CH3Cl(ads) on Al3Ta(110) with Al termination by optB88-vdW//rev-vdW-DF2 (remark: the same calculation in rev-vdW-DF2 missed its lab check) -> energy of adsorption (negative = exothermic) -0.38 eV, ΔEf (vs. CH4(g), HCl(g), H2(g)) 0.44 eV
Si0.5Ge0.5(100)-(2×1), with one H on each dimer atom, etch step (*Ge)2(*SiH)GeF + HF(g) + H2O(g) → (*Ge)2GeF2 + *SiH2 + H2O(g) (HF breaking the Ge-Si dimer bond, with H2O as the proton's relay), 1.22 nm² cell by r2SCAN+rVV10 (remark: not checked against measurements; one random arrangement of the alloy) -> combined adsorption energy of the two reactant molecules before reaction (negative = exothermic) -1.00 eV, ΔE (separated reactants → separated products) -0.82 eV, reaction energy from the separated reactants to the adsorbed products, before desorption -1.14 eV, E_des of the gaseous product 0.32 eV
gas-phase bond fission of IrF2Cl yielding IrFCl + F by r2SCAN-D4//ωB97X-D3(BJ) (remark: not checked against measurements) -> bond dissociation energy (BDE) at 0 K 3.55 eV
β-trisilicon tetranitride, aluminum–silicon complex (AlSi–SiN), charge +2, C1 symmetry, local vibrational mode: the 2nd highest of 3, mostly of atoms other than the defect's Al, in a phonon gap by DFT (r2SCAN) (remark: its lab check passed, but had no case like this) -> harm. freq. 779 cm-1
A15 Mo3Al (Pm-3n, #223) by DFT (r2SCAN) (remark: not checked against measurements) -> total Fermi surface area, summed over both spins 21.2 Å⁻², average carrier speed at the Fermi level 5.21 ×10⁵ m/s, N(EF) 0.417 states/(eV atom)
amorphous SiO2 functionalized with 4.1 Si-CH3 groups per square nanometer, reaction Hf(MeCp)2Me(OMe) → Hf(MeCp)2(OMe)* + Me* (opening one of the surface's Si-O bonds; Hf(MeCp)2Me(OMe) = methoxo(methyl)bis(methylcyclopentadienyl)hafnium), 1.45 nm² cell, gas at 10 Pa by transition-state theory on rev-vdW-DF2//r2SCAN+rVV10 (remark: this method missed its lab check on sticking probabilities; a lower path may exist; may include the release of crowding strain; one patch of a glass that a learned potential made; the slab may have a lower form) -> base-10 logarithm of the per-site net rate in s⁻¹ at 150 °C, assuming no competing reactions -21.8, base-10 logarithm of the per-site net rate in s⁻¹ at 250 °C, assuming no competing reactions -18.4, base-10 logarithm of the per-site net rate in s⁻¹ at 350 °C, assuming no competing reactions -16.1, base-10 logarithm of the per-site net rate in s⁻¹ at 450 °C, assuming no competing reactions -14.4
elemental silicon (Si) (Fd-3m, #227), ordered alloy with tin at a site fraction x = 1/32 on the silicon sublattice, neutral Si31Sn cell of symmetry I-43m, in shear on (111) along [11-2], other stresses relaxed by DFT (r2SCAN) -> length of the most stretched Si–Sn bond at 38.5% shear strain 2.690 angstrom, length of the most stretched Si–Sn bond at 42% shear strain 2.727 angstrom
palladium (Pd) (Fm-3m, #225), substitutional Mg on the Pd site at the 1/2⟨110⟩ edge dislocation, Burgers vector 1/2⟨110⟩, line along ⟨112⟩, glide plane (111), one defect per 9.5 Å of line by DFT-PBEsol (remark: the same calculation in r2SCAN missed its lab check) -> defect–dislocation interaction energy, with attraction counted as positive 0.13 eV
gas-phase dissociation ZrCl2(OEt) → ZrCl2 + OEt by CCSD(T)//ωB97X-D3(BJ) (remark: not checked against measurements; a structure keeps a stray imaginary mode) -> bond dissociation energy (BDE) at 0 K 5.43 eV
amorphous InGaZnO4 of low density (4.75 g/cm³), O atom (bonded to 3 In; 3.19 Å from the defect) at interstitial H (charge -1; as a hydroxyl; nearest metals In at 2.7 Å, In at 2.8 Å, In at 2.8 Å, Ga at 2.8 Å and Ga at 2.9 Å) by LAK on r2SCAN geometries (remark: such values missed their lab check; a learned potential made the glass; it may ionize in a larger cell; metals trap two of the electrons, and in HSE06 such forms are almost never as stable as charge +1; includes a lasting rearrangement of the glass) -> ¹⁷O C_Q 4.89 MHz
Al(CH3)* + H* → Al* + CH4* on the Cu(111) surface by optB88-vdW//rev-vdW-DF2 (remark: the same calculation in rev-vdW-DF2 missed its lab check) -> Ea relative to separately adsorbed reactants 1.82 eV
gallium monophosphide (GaP), vacancy–vacancy complex (VGa–VP), charge -1, spin 1/2, about Cs symmetry, nucleus: P with 4 Ga at 2.33 to 2.38 Å, 2.33 Å from the atom with the most spin, mean of 2 alike by hybrid DFT (HSE06) (remark: this charge is never the stable one) -> Voronoi spin population of the atom 0.031 electrons, spin-up minus spin-down s occupation in the atom's PAW sphere 0.001 electrons, p contribution to the site's PAW-sphere spin magnetisation 0.011 electrons, atomic d spin population ρd (PAW sphere) 0.002 electrons
fcc caesium, r2SCAN structure by r2SCAN + Boltzmann transport with a constant mean free path (remark: not checked against measurements) -> transverse orbital magnetoresistance Δρ/ρ at Bλ = 100 T nm (averaged over three axes) 0.022 %, transverse orbital magnetoresistance Δρ/ρ at Bλ = 1000 T nm (averaged over three axes) 0.58 %, ordinary (orbital) longitudinal magnetoresistance averaged over three axes at a field–mean-free-path product of 100 T nm 0.026 %, ordinary (orbital) longitudinal magnetoresistance averaged over three axes at a field–mean-free-path product of 1000 T nm 0.65 %
P-doped amorphous SiO2 (PSG) with eight Si atoms for every P atom (simulation cell Si32P4O74), reaction P-O + H2O → P-OH + H-O of one molecule with one P-O bond, at one 1.59 Å bond picked as typical, with the attacked P bonded to 4 O, and the leaving O to 2 P at an angle of 133° to the bond by r2SCAN on r2SCAN+rVV10 geometries (remark: not checked against measurements; the glass is a bond-switching model) -> E(pre-reaction complex) − E(empty glass) − E(free molecule) -0.38 eV
GeAsSe (Pnna, #52), boron interstitial defect (B_i) by r2SCAN+rVV10 with HSE06 band edges (remark: a lower state may be missing; a further charge may be stable) -> lowest value of q among the stable charge states -1 e
amorphous HfO2 with 6.7 OH per nm², reaction O-H* + SiMe3(NEt2) → O-SiMe3* + HNEt2 (SiMe3(NEt2) = (diethylamino)trimethylsilane), 1.19 nm² cell by HSE06-D3(BJ)//r2SCAN+rVV10 (remark: r2SCAN+rVV10 missed its lab check on barriers; one patch of a glass that a learned potential made; the saddle covers only part of the step) -> activation barrier relative to the adsorbed state 0.90 eV, ETS relative to the separated reactants -0.35 eV
gas-phase dissociative ionization e⁻ + HfCp(OH) → Hf(OH) + Cp⁺ + 2 e⁻ by r2SCAN-D4//ωB97X-D3(BJ) (remark: not checked against measurements) -> Eth (thermochemical, 0 K) 12.54 eV
I41/amd TiO2 (anatase) as a freestanding (100) slab 8 cation layers thick, 2×1 cell, with 2 H2O taken up on each face per 72 Å² cell by r2SCAN on r2SCAN+rVV10 geometries (remark: not checked against measurements; sensitive to the arrangement of H) -> absolute vacuum-level difference between the two surfaces 0.01 eV
germanium (Ge), substitutional nickel atom (NiGe), net spin 1 μB at charge -1 and 2 μB at charge -2 by hybrid DFT (HSE06) (remark: the spin is unsure; such barriers missed their lab check, and real ones can be far lower) -> classical activation energy for electron capture at charge -1, from the CC diagram 0.43 eV, electron capture barrier from Marcus theory (initial charge state -1) 0.48 eV, activation barrier for capture of a hole at charge -2, Marcus model 0.33 eV
titanium disilicide (TiSi2) (Fddd, #70), chlorine-on-silicon substitution (ClSi), with a the shortest axis and c the longest by RPBE (remark: not checked against measurements) -> E_f − E_f,min for Cl sites, Ti-rich limit bounded by zero native defect formation energy 0.00 eV, E_f − E_f,min for Cl sites, Si-rich limit bounded by zero native defect formation energy 0.29 eV, defect formation energy relative to the lowest-energy Cl site, with chemical potentials halfway between their extremes 0.00 eV
gallium monoarsenide (GaAs), palladium-on-gallium substitution (PdGa), charge -1 by DFT (r2SCAN) (remark: rough, as its electronic state depends on the k-points) -> Pd off-centering distance d_off 0.04 angstrom
interstitial hydrogen in amorphous Ga2O3, charge -1, as a hydroxyl whose O is bonded to Ga at 1.78 Å, with the next O 1.67 Å from H by DFT (r2SCAN) (remark: a learned potential made the glass; this method's wavenumbers just missed their lab check) -> harmonic O-H stretching frequency 3402 cm-1, oxygen–hydrogen bond length 0.978 angstrom, Bader charge of H 0.62 e
O vacancy holding two H in amorphous In-Zn oxide (In:Zn = 1:5), 6 sampled sites that can trap electrons, Fermi level at the conduction band minimum by HISS (remark: a learned potential made the glass; not checked against measurements) -> fraction of sites for which q = +2 is the stable charge state 83 %, fraction of sites for which q = 0 is the stable charge state 17 %
AsH3 adsorbed on bare Mo(110), coverage 0.89 per nm², intact by r2SCAN+rVV10 (remark: at best metastable, as a reacted form is lower in r2SCAN+rVV10) -> length of the shortest adsorbate-to-surface As-Mo bond 2.59 angstrom, maximum change in As–H bond length upon adsorption -0.004 angstrom